DFT results

Crystal, System, Functional, Remark, Result
"amorphous Si3N4 film surface with NH2 and NH site densities of 4.3 and 4.3 nm⁻², respectively", "reaction [CH3O3S]* + Mo(CO)6 → [CH3O3S]Mo(CO)5* + CO at a full inhibitor layer of methanesulfonic acid (bound by MeSO3H + NH2* → CH3SO3* + NH3; 3.4 per nm²), less one molecule per cell,, supercell area of 1.16 nm²", r2SCAN+rVV10, one patch of a glass that a learned potential made; the slab has a lower form, TS bond length of the reacting Mo–O pair 2.77 Å; TS bond length of the reacting Mo–C pair 2.92 Å
a-Al2O3 (7.2 OH/nm²), "reaction [CHO2]* + MoCl5 → Cl* + [CHO2]MoCl4* at a full inhibitor layer of HCOOH (bound by HCOOH + OH* → CHO2* + H2O; 4.5 per nm²), supercell area of 1.11 nm²", r2SCAN+rVV10, an unconfirmed saddle; one patch of a glass that a learned potential made; the slab has a lower form, TS bond length of the reacting Mo–O pair 2.03 Å; TS bond length of the reacting Cl–Al pair 2.39 Å; TS bond length of the reacting Mo–Cl pair 2.47 Å; TS bond length of the reacting O–Al pair 2.73 Å
a-TiO2 (4.1 OH/nm²), "reaction MoCl5 → MoCl4* + Cl* at a full inhibitor layer of acetic acid (bound by AcOH + OH* → C2H3O2* + H2O; 4.1 per nm²), less one molecule per cell,, supercell area of 1.46 nm²", r2SCAN+rVV10, one patch of a glass that a learned potential made, TS bond length of the reacting Mo–O pair 1.86 Å; TS bond length of the reacting Cl–Ti pair 3.26 Å; TS bond length of the reacting Mo–Cl pair 2.44 Å; TS bond length of the reacting O–Ti pair 1.82 Å
bare TiN(100), "reaction [CH3O]* + Mo(NtBu)2(NMe2)2 → NMe2* + [CH3O]Mo(NtBu)2(NMe2) (Mo(NtBu)2(NMe2)2 = bis(tert-butylimido)bis(dimethylamido)molybdenum) at a full inhibitor layer of trimethoxy(propyl)silane (bound by Si(nPr)(OMe)3 → SiC5H13O2* + CH3O*; 1.7 per nm²), 1.78 nm² cell", r2SCAN+rVV10, an unconfirmed saddle, TS bond length of the reacting Mo–O pair 2.58 Å; TS bond length of the reacting N–Ti pair 4.03 Å; TS bond length of the reacting Mo–N pair 2.03 Å; TS bond length of the reacting O–Ti pair 2.57 Å
pristine Mo(110), "reaction [CH2O]* + Mo(NtBu)2(NMe2)2 → NMe2* + [CH2O]Mo(NtBu)2(NMe2)* (Mo(NtBu)2(NMe2)2 = bis(tert-butylimido)bis(dimethylamido)molybdenum) at a full inhibitor layer of trimethoxy(propyl)silane (bound by Si(nPr)(OMe)3 → SiC5H13O2* + CH2O* + ½ H2; 2.0 per nm²), less one molecule per cell,, supercell area of 1.54 nm²", r2SCAN+rVV10, -, TS bond length of the reacting Mo–O pair 2.16 Å; min of the two reacting Mo-N distances at the TS 2.31 Å; longer of the two Mo-N distances involved in the reaction at the transition state 2.96 Å
a-SiO2 (4.1 OH/nm²), "reaction MoOF4 → MoOF3* + F* at a full inhibitor layer of (dimethylamino)trimethylsilane (bound by SiMe3(NMe2) + H* → SiC3H9* + C2H7N; 2.8 per nm²), less one molecule per cell,, supercell area of 1.45 nm²", r2SCAN+rVV10, an unconfirmed saddle; one patch of a glass that a learned potential made; the slab has a lower form, TS bond length of the reacting Mo–O pair 2.15 Å; TS bond length of the reacting F–Si pair 1.93 Å; TS bond length of the reacting Mo–F pair 2.04 Å; TS bond length of the reacting O–Si pair 1.77 Å